Ni₂GeP (#57), r2SCAN-relaxed structure, c < b < a by PBEsol + Boltzmann transport with a constant relaxation time (remark: the same calculation in r2SCAN missed its lab check on Hall coefficients for a constant mean free path) → ordinary weak-field Hall coefficient at 295 K (negative if electron-like) (field along a) 1.25 ×10⁻¹⁰ m³/C, ordinary weak-field Hall coefficient at 295 K (negative if electron-like) (field along b) 0.322 ×10⁻¹⁰ m³/C, ordinary weak-field Hall coefficient at 295 K (negative if electron-like) (field along c) -1.14 ×10⁻¹⁰ m³/C, ordinary weak-field Hall coefficient at 295 K (negative if electron-like) (averaged over directions) 0.146 ×10⁻¹⁰ m³/C
Zr on the Ni sublattice at the Σ9 (221)[11̄0] symmetric tilt GB of CsCl-ordered NiAl, 1 solute atom per 0.74 nm² by RPBE (remark: not checked against measurements; a lower, rearranged form isn't counted; the cut leaves faces that lie above the crystal's plain ones) → Rice-Wang change in the work of separation per solute atom (negative if embrittling) (solute at its most stable site on either fracture surface) -1.17 eV
gaseous CHFCl2, name: dichlorofluoromethane by binary-encounter-Bethe (BEB) theory on Hartree-Fock orbitals with an ωB97M-V threshold (remark: not checked against measurements) → electron energy at the peak of the ionization cross section 82 eV
the gas-phase dissociation Ir(acac)(chd) → Ir(acac) + chd, acac: acetylacetonato, chd: 1,3-cyclohexadiene by r2SCAN-D4//ωB97X-D3(BJ) (remark: not checked against measurements) → bond dissociation energy at 0 K 4.37 eV
SnBr₃I⁺ → SnBr₃⁺ + I (gas phase) by ωB97M-V//ωB97X-D3(BJ) (remark: not checked against measurements) → dissociation energy at 0 K 0.77 eV
the aqueous cleavage of the Si-O bond of SiF3-OH by water, 3 further explicit waters, in pure water, associative path by B3LYP-D4/C-PCM (remark: this method missed its lab check) → Gibbs energy rise at 25 °C (between the two points that set ωB97M-V's barrier) 11.5 kJ/mol
LaF3(0001), reaction La(NMe2)* + F* + HNMe2(g) → La(NMe2)2* + HF(g) at a top La atom (originally bonded to 9 F), 1.33 nm² cell by RPBE//r2SCAN+rVV10 (remark: not checked against measurements; a state may be metastable) → reaction energy of the ligand's uptake 2.36 eV
SnPd₂Li (#225) by HSE06 (remark: not checked against measurements; the lattice has imaginary phonons at 295 K in one or more functionals) → Fermi surface area summed over both spins 36.8 Å⁻², mean Fermi velocity 11.4 ×10⁵ m/s, density of states at the Fermi level 0.316 states/(eV atom)
gaseous BCl2(O2CH), name: dichloro(formato)borane by binary-encounter-Bethe (BEB) theory on Hartree-Fock orbitals with an ωB97M-V threshold (remark: not checked against measurements) → peak total electron-impact ionization cross section 11.3 Å², electron energy at the peak of the ionization cross section 84 eV
gaseous Ag(NH2) by ωB97M-V//PBE0-D3(BJ) → ground-state spin multiplicity 1
3C-silicon carbide (#216), RTA, 300 K by HSE06 (partly with r2SCAN force constants) + Boltzmann transport (3- and 4-phonon and isotope scattering) → phonon mean free path (below which 10% of the heat is carried) 79 nm, phonon mean free path (below which 50% of the heat is carried) 580 nm, phonon mean free path (below which 90% of the heat is carried) 15000 nm
Co(0001) with 4.8 I/nm² on the terrace, etch step *CoI + *I → CoI2(g) (the Co is an adatom, and takes I from the terrace), 0.84 nm² slab cell by rev-vdW-DF2//r2SCAN+rVV10 (remark: not checked against measurements; other bonds change too; the open-shell product is less sure) → desorption energy of the gaseous product 3.23 eV, desorption energy of the gaseous product (from its lowest adsorbed form found) 3.28 eV